Computed values

1. GaAs, Bi dopant on an As site (Bi_As), defect conc. 1E20/cm³, charge 0: r²SCAN + T-matrix and Boltzmann transport (remark: this method missed its lab check) mean phonon-defect scattering rate from the force-constant change alone (0.5 THz) 0.0041 ns⁻¹, mean phonon-defect scattering rate from the force-constant change alone (1 THz) 0.087 ns⁻¹, mean phonon-defect scattering rate from the force-constant change alone (1.5 THz) 0.94 ns⁻¹, mean phonon-defect scattering rate from the force-constant change alone (2 THz) 22 ns⁻¹, mean phonon-defect scattering rate from the force-constant change alone (3 THz) 21 ns⁻¹, mean phonon-defect scattering rate from the force-constant change alone (4 THz) 0.63 ns⁻¹
2. rhombohedral ZnInGaO4 [R3m], Fe in an interstitial position (Fe_i), ordered configuration, +3 charge state, 5 unpaired spins, carrier scattering excluded, defect density 1e20 cm⁻³: r²SCAN + T-matrix and Boltzmann transport (remark: this method missed its lab check on dopants that give free carriers; the defect's scattering is probably a little low; leaves out scattering by the defect's spin or reorientation; the real, disordered material conducts heat much less well) mean phonon-defect scattering rate from the force-constant change alone (0.5 THz) 0.055 ns⁻¹, mean phonon-defect scattering rate from the force-constant change alone (1 THz) 0.92 ns⁻¹, mean phonon-defect scattering rate from the force-constant change alone (1.5 THz) 6.4 ns⁻¹, mean phonon-defect scattering rate from the force-constant change alone (2 THz) 120 ns⁻¹, mean phonon-defect scattering rate from the force-constant change alone (3 THz) 140 ns⁻¹, mean phonon-defect scattering rate from the force-constant change alone (4 THz) 160 ns⁻¹
3. 3C-SiC [F-43m], Sc dopant on a C site (Sc_C), defect charge +1, off-center Sc resembling an interstitial next to a vacancy, scattering by free carriers excluded, 1e20 defects per cm³: HSE06 (partly with r²SCAN force constants) + T-matrix and Boltzmann transport (remark: the same calculation in r2SCAN missed its lab check on dopants that give free carriers; the defect's scattering is probably a little low; from a small supercell, whose images affect the defect strongly) mean phonon-defect scattering rate from the force-constant change alone (2 THz) 0.43 ns⁻¹, mean phonon-defect scattering rate from the force-constant change alone (3 THz) 2.6 ns⁻¹, mean phonon-defect scattering rate from the force-constant change alone (4 THz) 11 ns⁻¹, mean phonon-defect scattering rate from the force-constant change alone (6 THz) 180 ns⁻¹, mean phonon-defect scattering rate from the force-constant change alone (8 THz) 230 ns⁻¹, mean phonon-defect scattering rate from the force-constant change alone (12 THz) 210 ns⁻¹
4. alpha-Al2O3, Ca dopant on an Al site (Ca_Al), q = -1, defect density 1×10²⁰ cm⁻³, without phonon-carrier scattering: r²SCAN + T-matrix and Boltzmann transport (remark: this method missed its lab check on dopants that give free carriers; the defect's scattering is probably a little low) mean phonon-defect scattering rate from the force-constant change alone (2 THz) 0.49 ns⁻¹, mean phonon-defect scattering rate from the force-constant change alone (3 THz) 2.8 ns⁻¹, mean phonon-defect scattering rate from the force-constant change alone (4 THz) 12 ns⁻¹, mean phonon-defect scattering rate from the force-constant change alone (6 THz) 130 ns⁻¹, mean phonon-defect scattering rate from the force-constant change alone (8 THz) 120 ns⁻¹, mean phonon-defect scattering rate from the force-constant change alone (12 THz) 150 ns⁻¹